| compound | case | method | remark | result |
|---|---|---|---|---|
| wurtzite GaN alloyed with B at 8.33% of the cation sites | (0001) film at +3% biaxial strain, one quasi-random Ga44B4N48 cell, lowest unconstrained path found for polarization reversal in 48 formula units | DFT-PBEsol | not checked against measurements | polarization switching barrier 93.2 meV per formula unit |
| wurtzite AlN alloyed with Sc at 27.1% of the cation sites | (0001) film at -1% biaxial strain, one quasi-random Al35Sc13N48 cell, uniform polarization reversal through the layered hexagonal structure | DFT-PBEsol | not checked against measurements | polarization switching barrier 303.5 meV per formula unit; ΔE(reversed − initial), same dopant site occupancy 2.6 meV per formula unit |
| polar orthorhombic (Pca21) HfO2 with Ce on 6.25% of the cation sites | (111) film at -2% biaxial strain, one quasi-random Hf30Ce2O64 cell, uniform polarization reversal through the tetragonal structure | DFT-r2SCAN | not checked against measurements; the tetragonal structure is distorted | polarization switching barrier 56.3 meV per formula unit; ΔE(reversed − initial), same dopant site occupancy 9.0 meV per formula unit; half of the polarisation reversal 2P_s along the c-axis 53.4 μC cm⁻² |
| charge-compensated wurtzite GaN with 4.17% of the cation sites and 4.17% of the N sites vacant | stress-free, Ga46N46 cell, lowest unconstrained path found for polarization reversal in 48 formula units | r2SCAN+rVV10 | not checked against measurements | polarization switching barrier 88.9 meV per formula unit |
| Hf0.5Zr0.5O2:(Sc,F) in the polar Pca2₁ phase, 6.25% cation-site Sc and 3.12% anion-site F | stress-free, one quasi-random Hf15Zr15Sc2O62F2 cell, uniform polarization reversal with oxygen crossing the cation planes, through Pbcm | DFT (LDA) | not checked against measurements | polarization switching barrier 141.2 meV per formula unit; ΔE(reversed − initial), same dopant site occupancy 1.0 meV per formula unit; half of the polarisation reversal 2P_s along the c-axis 65.2 μC cm⁻² |
| N-doped Pca2₁ Hf0.5Zr0.5O2 with N substituting on 6.25% of the anion sublattice and compensating O vacancies on 3.12% of O sites | stress-free, one quasi-random Hf16Zr16O58N4 cell, uniform polarization reversal with the polar and spacer layers swapping roles | DFT (LDA) | not checked against measurements | polarization switching barrier 50.3 meV per formula unit; ΔE(reversed − initial), same dopant site occupancy 45.4 meV per formula unit; half of the polarisation reversal 2P_s along the c-axis 46.9 μC cm⁻² |
| noncentrosymmetric orthorhombic Pca2₁ polymorph of HfO2 | (101) film at +1% biaxial strain, uniform polarization reversal with the polar and spacer layers swapping roles | DFT-r2SCAN | not checked against measurements | polarization switching barrier 57.4 meV per formula unit; half of the polarisation reversal 2P_s along the c-axis 49.7 μC cm⁻² |
| polar orthorhombic (Pca21) ZrO2 with Lu on 6.25% of the cation sites and compensating vacancies on 1.56% of the O sites | stress-free, one quasi-random Zr30Lu2O63 cell, uniform polarization reversal with the polar and spacer layers swapping roles | DFT-r2SCAN | not checked against measurements | polarization switching barrier 33.6 meV per formula unit; ΔE(reversed − initial), same dopant site occupancy 13.4 meV per formula unit; half of the polarisation reversal 2P_s along the c-axis 46.5 μC cm⁻² |
| ZrO2 (Pca2₁) doped with Ti at 9.38% of the cation sublattice | stress-free, one quasi-random Zr29Ti3O64 cell, lowest unconstrained path found for polarization reversal in 32 formula units | DFT-PBEsol | not checked against measurements | polarization switching barrier 20.6 meV per formula unit |
| polar orthorhombic (Pca21) HfO2 with Mg on 6.25% of the cation sites and compensating vacancies on 3.12% of the O sites | stress-free, one quasi-random Hf30Mg2O62 cell, uniform polarization reversal with the polar and spacer layers swapping roles | DFT-PBEsol | not checked against measurements; another path to the same state is lower | polarization switching barrier 112.8 meV per formula unit |
| Zn-Nb co-doped wurtzite GaN with 4.17% Zn and 2.08% Nb on the cation sites | stress-free, one quasi-random Ga45Zn2NbN48 cell, uniform polarization reversal through the layered hexagonal structure | DFT-PBEsol | not checked against measurements | polarization switching barrier 420.4 meV per formula unit; ΔE(reversed − initial), same dopant site occupancy 0.7 meV per formula unit; half of the polarisation reversal 2P_s along the c-axis 132.7 μC cm⁻² |
| wurtzite GaN with Zn on 12.5% of the cation sites and Ti on 12.5% of the cation sites | stress-free, one quasi-random Ga36Zn6Ti6N48 cell, lowest unconstrained path found for polarization reversal in 48 formula units | r2SCAN+rVV10 | not checked against measurements | polarization switching barrier 97.5 meV per formula unit |
| wurtzite Al0.67Sc0.33N alloyed with La at 16.7% of the cation sites | (0001) film at +2% biaxial strain, one quasi-random Al24Sc16La8N48 cell, uniform polarization reversal through the layered hexagonal structure | DFT-r2SCAN | not checked against measurements | polarization switching barrier 183.6 meV per formula unit; ΔE(reversed − initial), same dopant site occupancy 8.2 meV per formula unit; half of the polarisation reversal 2P_s along the c-axis 84.0 μC cm⁻² |
| wurtzite ZnO alloyed with Mg at 50% of the cation sites | (0001) film at +2% biaxial strain, one quasi-random Zn24Mg24O48 cell, uniform polarization reversal through the layered hexagonal structure | DFT-PBEsol | not checked against measurements | polarization switching barrier 73.4 meV per formula unit; ΔE(reversed − initial), same dopant site occupancy 0.0 meV per formula unit |
| ZrO2:(Gd,F) in the polar Pca2₁ phase, 3.12% cation-site Gd and 1.56% anion-site F | stress-free, one quasi-random Zr31GdO63F cell, uniform polarization reversal through the tetragonal structure | r2SCAN+rVV10 | not checked against measurements | polarization switching barrier 40.7 meV per formula unit; ΔE(reversed − initial), same dopant site occupancy 2.9 meV per formula unit; half of the polarisation reversal 2P_s along the c-axis 51.7 μC cm⁻² |
| polar orthorhombic (Pca21) Hf0.5Zr0.5O2 with Ni on 9.38% of the cation sites and compensating vacancies on 4.69% of the O sites | stress-free, one quasi-random Zr15Hf14Ni3O61 cell, uniform polarization reversal through the tetragonal structure | DFT-r2SCAN | not checked against measurements | polarization switching barrier 34.4 meV per formula unit; ΔE(reversed − initial), same dopant site occupancy 29.6 meV per formula unit; half of the polarisation reversal 2P_s along the c-axis 41.8 μC cm⁻² |